Q: What does r²SCAN give for an O atom (of a hydroxyl; neighbours Zn at 1.96 Å (which has 4 O), Ga at 2.08 Å (5 O), Zn at 2.31 Å (5 O); H at 0.970 Å; 0.97 Å from the defect) at interstitial H (charge -1; as a hydroxyl; nearest metals Zn at 2.4 Å, Ga at 2.4 Å, Zn at 2.7 Å, In at 3.1 Å and In at 3.3 Å) in InGaZnO$_4$ (amorphous) (remark: not checked against measurements; a learned potential made the glass; metals trap two of the electrons, and in HSE06 such forms are almost never as stable as charge +1; includes a lasting rearrangement of the glass; without the cell's charged background, about 0.2 eV higher per unit of positive charge; with the core hole its sign may differ)?
A: The O 1s binding energy shift without final-state effects, relative to the O average in the defect-free film is 0.72 eV and the O 1s binding energy shift in the initial-state approximation, relative to the same atom without the defect is 1.44 eV.